zincblende GaBi (F-43m, cubic); PW91; density of states within about 0.2 eV of the Fermi level 0.104 states/eV per atom
GdCoAgB2 (I-4m2, tetragonal), at 16 GPa; PBEsol; density of states within about 0.2 eV of the Fermi level 0.747 states/eV per atom; spin polarisation near the Fermi level -10.51 %; largest spin moment on one atom 6.794 μB
Ni2AuSn (Fm-3m, cubic); LDA; density of states within about 0.2 eV of the Fermi level 0.496 states/eV per atom; mean Fermi velocity 7.063 10⁵ m/s; shear modulus (Hill average) 32.67 GPa; Young's modulus (Hill average) 92.69 GPa; elastic constant C11 199.9 GPa; elastic constant C12 184.9 GPa
NbOTe, sheet, on the lattice of NbOSe; PBEsol; density of states within about 0.2 eV of the Fermi level 1.122 states/eV per atom
NiAg (R-3m, rhombohedral); MS2; density of states within about 0.2 eV of the Fermi level 0.571 states/eV per atom; mean Fermi velocity 4.364 10⁵ m/s; spin polarisation near the Fermi level -51.45 %; largest spin moment on one atom 1.013 μB
CoAuInBi (Pmn21); MS2; density of states within about 0.2 eV of the Fermi level 0.540 states/eV per atom
ScLi2 (I4/mmm, tetragonal); PBEsol; density of states within about 0.2 eV of the Fermi level 0.942 states/eV per atom; mean Fermi velocity 2.615 10⁵ m/s
Pd2CuIn (P-6m2), at 4 GPa; r2SCAN; density of states within about 0.2 eV of the Fermi level 0.472 states/eV per atom
MoVTe2Se2 (P3m1, trigonal), +1% biaxial strain in the (0001) plane; rev-vdW-DF2; density of states within about 0.2 eV of the Fermi level 0.297 states/eV per atom; spin polarisation near the Fermi level -42.45 %; largest spin moment on one atom 0.788 μB; energy relative to the unstrained cell 2.271 meV/atom; mean in-plane stress, positive in tension 1.540 GPa
CoNi3Si4 (R3, rhombohedral), +1% uniaxial strain along [0001]; rev-vdW-DF2; density of states within about 0.2 eV of the Fermi level 0.286 states/eV per atom
Fe2PtNi (P2/m, monoclinic); PBEsol; density of states within about 0.2 eV of the Fermi level 0.887 states/eV per atom; mean Fermi velocity 3.102 10⁵ m/s; spin polarisation near the Fermi level -56.25 %; largest spin moment on one atom 2.782 μB
InBP2 (P-6m2); LDA (VWN) (remark: doubtful); density of states within about 0.2 eV of the Fermi level 0.197 states/eV per atom
Cu2TlSe2 (I4/mmm, tetragonal), +3% uniaxial strain along [100]; LAK; density of states within about 0.2 eV of the Fermi level 0.507 states/eV per atom
NbW2Mo3 (C2/m, monoclinic), -1.6% biaxial strain in the (010) plane; rev-vdW-DF2; density of states within about 0.2 eV of the Fermi level 0.471 states/eV per atom
CaHfAg2Sn4 (P4/mmm, tetragonal); rSCAN (remark: doubtful); density of states within about 0.2 eV of the Fermi level 0.387 states/eV per atom
Hf2TaS3Se3 (P3m1, trigonal), -2.4% biaxial strain in the (0001) plane; PBEsol; density of states within about 0.2 eV of the Fermi level 0.297 states/eV per atom
HfSnS2Se2, 2D form; PW91; density of states within about 0.2 eV of the Fermi level 0.130 states/eV per atom
CuGeAs (F-43m); r2SCAN; density of states within about 0.2 eV of the Fermi level 0.180 states/eV per atom; mean Fermi velocity 5.141 10⁵ m/s
PbSi2 (I4/mmm, tetragonal), on the lattice of SnSi2; LDA; density of states within about 0.2 eV of the Fermi level 0.436 states/eV per atom
VZn2Al (P4/mmm); LDA; density of states within about 0.2 eV of the Fermi level 0.317 states/eV per atom; mean Fermi velocity 4.580 10⁵ m/s; shear modulus (Hill average) 93.52 GPa; Young's modulus (Hill average) 231.0 GPa; elastic constant C11 252.5 GPa; elastic constant C12 88.04 GPa
TaTiS2Se2 (C2/m), +0.75% biaxial strain in the (100) plane; PBE+D3(BJ); density of states within about 0.2 eV of the Fermi level 0.425 states/eV per atom; energy relative to the unstrained cell 1.090 meV/atom; mean in-plane stress, positive in tension 1.294 GPa
FeCo2Pd (Pmm2, orthorhombic); PBEsol; density of states within about 0.2 eV of the Fermi level 0.940 states/eV per atom; mean Fermi velocity 2.597 10⁵ m/s; spin polarisation near the Fermi level -69.19 %; largest spin moment on one atom 2.652 μB
TiNbSi4 (Amm2, orthorhombic); r2SCAN+rVV10; density of states within about 0.2 eV of the Fermi level 0.373 states/eV per atom
TaZrSe2 (P-6m2, hexagonal); rev-vdW-DF2; density of states within about 0.2 eV of the Fermi level 0.975 states/eV per atom; mean Fermi velocity 2.564 10⁵ m/s